Computed values

| Crystal | Symmetry | System | Method | Result | experiment |
|---|---|---|---|---|---|
| LaZn2GaAl | Imm2 | - | MACE-MPA-0 (machine-learned potential) | bulk modulus K 71 GPa | - |
| nickel silicide Ni3Si | #221 | - | SG4 | calculated bandgap energy 0.00 eV | band gap 0 eV (metallic, no gap) |
| Sn4Ge5Si5 | #160 | biaxial ε_∥ = +1%, (0001) plane | vdW-DF2 | calculated bandgap energy 0.00 eV | - |
| ZrTa2Ti3Sn3 intermetallic | #38 | - | DFT (r2SCAN) | electronic DOS in a window of about ±0.2 eV centered on the Fermi energy 0.545 states/eV per atom; G_Hill 44.59 GPa; aggregate Young's modulus Y (VRH) 120.9 GPa; Hill-averaged Poisson ratio 0.355; polycrystalline longitudinal sound velocity 4.691 km/s; polycrystalline shear wave velocity 2.224 km/s | - |
| Au2PdIn | I4/mmm | - | optB86b-vdW | electronic DOS in a window of about ±0.2 eV centered on the Fermi energy 0.358 states/eV per atom; average electron speed at the Fermi level 10.06 10⁵ m/s | - |
| RbCdCl2Br | #123 | +2% axial strain along [001] at fixed cross-section | EV93 | electron band mass 0.26 m_0 | - |
| RuAsSe | #4 | - | DFT (r2SCAN) | enthalpy of formation -0.52 eV/atom | - |
| stannite-type CuMn2InSe4 | I-42m | +0.5% uniaxial strain along [110] | r²SCAN+rVV10 | electron band mass 0.23 m_0 | - |
| lithium aluminum sulfide LiAlS2 | #166 | - | hybrid DFT (HSE06) | mass density 2.105 g/cm3; average nearest-neighbor distance 2.287 Å; unit-cell edge length a 3.556 Å; lattice parameter c 21.18 Å; ⟨d⟩ from the Li site to its 2 NNs 2.240 Å | - |
| SiSn | #186 | - | DFT (r2SCAN) | elastic constant C33 140.7 GPa; elastic constant C44 35.75 GPa; Hill-averaged Poisson ratio 0.230; H_V (empirical estimate) 6.400 GPa; polycrystalline longitudinal sound velocity 5.188 km/s; polycrystalline shear wave velocity 3.073 km/s | - |
| C10H24N2NiO6 | C2 | - | HISS | largest local spin magnetic moment μ_spin 1.765 Bohr magnetons | - |
| Mg3CdHf4Ni6 | Pm | - | DFT (r2SCAN) | mean radius of the first coordination shell around the nickel site 2.771 Å | - |